Ag2Ir2O7 (space group Fd-3m, no. 227) by r²SCAN -> site moments (Ag) 0.03 μB, site moments (Ir) 0.13 μB
Li2AuIn (space group F-43m) by r²SCAN -> reflectance (450 nm) 67 %, reflectance (550 nm) 87 %, reflectance (633 nm) 90 %, reflectance (650 nm) 90 %
BaCaAg (space group P21/c, no. 14) by r²SCAN -> quadrupole coupling size (Ca) 1.57 MHz, highest NQR line (Ca) 0.333 MHz, field gradient Vzz (Ag) -5.31 ×10²¹ V/m², field gradient's asymmetry (Ag) 0.89
Rb2BaMgF6 (space group P21/c, no. 14) by r2SCAN + spin-orbit coupling -> r2SCAN gap with the coupling 7.16 eV
Na4Tb3PuS8 (space group R-3m, no. 166) by r2SCAN shifted to the HSE06 gap -> refractive index at 589 nm (across c) 2.27, refractive index at 589 nm (along c) 2.10
Cs3Ag(PO4)2 (space group C2/m, no. 12) by r²SCAN -> mean electron effective mass 3.30 m_e
Y3AgGeS7 (space group P63, no. 173) by r²SCAN -> elastic constant (C11) 115 GPa, elastic constant (C12) 38.2 GPa, elastic constant (C13) 55.9 GPa, elastic constant (C33) 80.3 GPa, elastic constant (C44) 37.9 GPa
Fe4CoGe2 (space group R-3m, no. 166) by r²SCAN -> nearest neighbours (Fe–Fe) 2.42 Å, nearest neighbours (Fe–Co) 2.44 Å, nearest neighbours (Fe–Ge) 2.46 Å
MnSnGeO5 (space group C2/c, no. 15) by r2SCAN+U -> field gradient Vzz (Ge) -3.43 ×10²¹ V/m², field gradient's asymmetry (Ge) 0.62, quadrupole coupling size (Ge) 16.2 MHz, highest NQR line (Ge) 2.62 MHz
ScTa2Mn9 (space group R-3m) by r²SCAN -> states at the Fermi level 0.64 per eV per atom
SrMg2Ga6 (space group Immm, no. 71) by r²SCAN -> plasma frequency 4.22 eV, rms Fermi velocity 7.36 ×10⁵ m/s, resistivity times mean free path 21.2 ×10⁻¹⁶ Ω m², lowest plasma frequency 3.11 eV, highest plasma frequency 5.08 eV, resistivity times mean free path along best axis 14.6 ×10⁻¹⁶ Ω m²
Pt5Au (space group P4/mmm, no. 123) by r²SCAN -> absorption of a small sphere in water (400 to 700 nm) 13 μm²/μm³, absorption of a small sphere in water (700 to 1350 nm) 2.3 μm²/μm³